DFT results

CrO$_{6}$RuSr$_{2}$ [C2/m]; r2SCAN+U; E above hull: 0.0 meV per atom; ρ$_{calc}$: 5.99 g/cm3
N$_{2}$S$_{3}$Y$_{4}$ [Pnnm]; DFT (r2SCAN); 11 component of the elastic stiffness tensor in Voigt notation: 68.7 GPa; 12 component of the elastic stiffness tensor in Voigt notation: 58.2 GPa; 13 component of the elastic stiffness tensor in Voigt notation: 45.7 GPa; 22 component of the elastic stiffness tensor in Voigt notation: 167 GPa; 23 component of the elastic stiffness tensor in Voigt notation: 64.9 GPa; 33 component of the elastic stiffness tensor in Voigt notation: 189 GPa
GeCPH6Cl3 [P1]; hybrid DFT (HSE06); calculated band gap: 4.00 eV
Al$_{6}$Au$_{12}$Mn [R-3]; DFT (r2SCAN); average QTAIM atomic volume of Mn: 11.8 Å³; average QTAIM atomic volume of Au: 23.5 Å³; average QTAIM atomic volume of Al: 6.8 Å³
AlO$_{6}$Ru$_{2}$ [P321], recoil-free γ-ray resonance absorption by ruthenium-99; DFT (r2SCAN); site-averaged isomer shift δ$_{IS}$ (rel. to Ru metal): -0.14 mm/s
Rb5PdPoO2 [P4/mmm]; r2SCAN+rVV10; ΔH$_{f}$: -1.06 eV atom⁻¹
Rh$_{2}$SnSr$_{2}$ [C2/c]; DFT (r2SCAN); resistivity–mean free path product along the worst axis: 63.0 ×10⁻¹⁶ Ω m²
PdSeTl [C2/m]; r2SCAN+rVV10; L*: 76; color coordinate a*: 0.00; CIELAB b*: 2; CIELAB chroma C*: 2
Ag$_{4}$BaCu$_{3}$F$_{12}$ [Im-3]; DFT (r2SCAN); E above hull: 92 meV per atom; atomization energy per atom: 3.63 eV atom⁻¹; ρ$_{calc}$: 5.50 g/cm3
vacancy-ordered double perovskite Cl$_{6}$Rb$_{2}$Ti; r2SCAN+rVV10; average net Bader charge per Rb atom: 0.88 e; average net Bader charge per Ti atom: 2.12 e; average net Bader charge per Cl atom: -0.65 e
CrIr$_{6}$Ni [P4/mmm]; DFT (r2SCAN); atomic volume: 13.6 Å^3/atom
Gd2CoPo2O6(SO4)2 [P-1]; r2SCAN+U; paramagnetic Curie–Weiss temperature: -1.7 K
Ge$_{4}$IrPt$_{3}$ [Pm]; DFT (r2SCAN); average QTAIM atomic volume of Ir: 18.6 Å³; average QTAIM atomic volume of Pt: 19.0 Å³; average QTAIM atomic volume of Ge: 13.4 Å³
BiCaO$_{6}$SrY [P-1]; DFT (r2SCAN); average net Bader charge per Sr atom: 1.61 e; average net Bader charge per Ca atom: 1.62 e; average net Bader charge per Y atom: 2.22 e; average net Bader charge per Bi atom: 2.60 e; average net Bader charge per O atom: -1.34 e
Co$_{7}$Nb [Fm-3m]; DFT (r2SCAN); volume-normalised absorption cross-section of a small spherical particle in water over 400–700 nm: 9.6 μm²/μm³; volume-normalised absorption cross-section of a small spherical particle in water over 700–1350 nm: 2.9 μm²/μm³
CaCuP4O12 [C2/c]; r2SCAN+U; maximum spin moment within an atomic sphere: 0.80 Bohr magnetons; avg. spin splitting (VBM − 1 eV to VBM): 0.017 eV; avg. spin splitting (CBM to CBM + 1 eV): 0.003 eV; altermagnetic stabilisation energy, min E$_{other}$ − min E$_{AM}$: 0.0 meV per magnetic atom
Y2ScPtGa3Ge2 [Amm2]; DFT (r2SCAN); DOS(E$_{F}$) (with SOC): 0.46 per eV per atom
Hf$_{3}$InV$_{8}$ [R3m]; DFT (r2SCAN); DOS(E$_{F}$) (with SOC): 0.94 per eV per atom
PtS$_{2}$Se$_{4}$Ta$_{2}$ [C2/m]; r2SCAN+rVV10; EFG V$_{zz}$ (Ta): -11.5 ×10²¹ V/m²; (V$_{xx}$ − V$_{yy}$)/V$_{zz}$ at the Ta site: 0.96; absolute value of eQV_zz/h at the tantalum nucleus: 884 MHz; highest nuclear quadrupole resonance frequency of tantalum: 171 MHz; EFG V$_{zz}$ (S): 7.45 ×10²¹ V/m²; (V$_{xx}$ − V$_{yy}$)/V$_{zz}$ at the S site: 0.77
Ca4CuGa3 [Pmm2]; DFT (r2SCAN); unscreened Drude ħω_p: 3.65 eV; minimum principal-axis bare plasma energy ħω_p,min: 1.32 eV; energy of the lowest-lying plasmon: 11.79 eV; localised surface plasmon Q factor (−ε$_{1}$/ε$_{2}$) for 633 nm light: 0.59; absorptance averaged over the solar spectrum in the opaque limit: 38 %; visible light transmittance of a 10 nm film: 40 %
Nb$_{3}$V$_{8}$W [P3m1]; DFT (r2SCAN); 11 component of the elastic stiffness tensor in Voigt notation: 310 GPa; 12 component of the elastic stiffness tensor in Voigt notation: 156 GPa; 13 component of the elastic stiffness tensor in Voigt notation: 164 GPa; 33 component of the elastic stiffness tensor in Voigt notation: 286 GPa; 44 component of the elastic stiffness tensor in Voigt notation: 57.8 GPa; 14 component of the elastic stiffness tensor in Voigt notation: -1.4 GPa
AgCa$_{4}$Pt$_{3}$ [Pmm2]; DFT (r2SCAN); Re ε$_{r}$ at 633 nm wavelength: -1.5; imaginary relative permittivity (2nk) at 633 nm: 18
B82-AlZr$_{2}$; DFT (r2SCAN); volume-normalised absorption cross-section of a small spherical particle in water over 400–700 nm: 12 μm²/μm³; volume-normalised absorption cross-section of a small spherical particle in water over 700–1350 nm: 5.3 μm²/μm³
CNTi$_{2}$ [P4/mmm]; DFT (r2SCAN); number of electrons in occupied 3d states per Ti atom: 2.6; E$_{F}$-referenced center of mass of the occupied Ti 3d partial DOS: -3.93 eV; number of electrons in occupied 2p states per C atom: 3.4; E$_{F}$-referenced center of mass of the occupied C 2p partial DOS: -3.77 eV; number of electrons in occupied 2p states per N atom: 4.2; E$_{F}$-referenced center of mass of the occupied N 2p partial DOS: -5.17 eV